Formula	Symmetry	Case	expt.	Method	Remark	Result
Ga4InMgO8	F-43m, #216	-	-	MACE-MPA-0 (machine-learned potential)	-	atomic volume 11.5 A^3/atom
Zn3Mg3S5Se	P3m1, #156	-	-	r2SCAN	-	atomic volume 21.7 A^3/atom
ZnHg2Cd2S5	I-4m2, #119	-	-	SCAN+rVV10	doubtful: it includes the strain energy of another functional's geometry	formation enthalpy -0.57 eV/atom
Cs5AgBr4	I4/mmm	-	-	r2SCAN	-	unit-cell edge length a 5.203 Å; length of lattice vector c 36.84 Å; D_calc 3.636 g cm⁻³; avg. NN distance rNN 3.656 Å
Li2Be2PAs	P-6m2	-	-	r2SCAN	-	direction-averaged hole mass mh (harmonic mean) 0.374 m_0
GaTi2N	R-3m, #166	-	-	rev-vdW-DF2	-	density of states N(E) averaged over approximately EF ± 0.2 eV 0.440 states/eV per atom; mean Fermi velocity ⟨vF⟩ 3.137 10⁵ m/s
Cd2MgTe3	P3m1, #156	-	-	PBEsol	-	atomic volume 33.9 A^3/atom
TlRb3Cl4	I4/mmm, #139	+3% biaxial strain in the (100) plane, other dimensions held	-	PBEsol	-	elastic strain energy 8.020 meV atom⁻¹; mean in-plane normal stress in the tension-positive convention 1.139 GPa
SnNa2GeCl6	R3, #146	-1.5% uniaxial strain along [1-100], other dimensions held	-	r2SCAN	-	avg. NN distance rNN 2.530 Å; minimum distance from Sn to its nearest neighbors 2.570 Å; longest Sn–neighbour distance in the first coordination sphere 2.574 Å
Nb3TaN4	Cmm2, #35	-	-	HSE06	-	density of states N(E) averaged over approximately EF ± 0.2 eV 0.025 states/eV per atom
GaAgS2	Cc, #9	-	GaAgS2 (I-42d): formation enthalpy -302.8 kJ/mol (298 K, EMF)	PBEsol	doubtful: it relaxed to a cell whose proportions differ from the given one's by over 8%	formation enthalpy -0.52 eV/atom
La2Na2SSe3	P3m1, #156	-	-	SevenNet-0+D3(BJ) (machine-learned potential)	-	lowest ω_opt(Γ) (< 0 if imaginary) 21.38 1/cm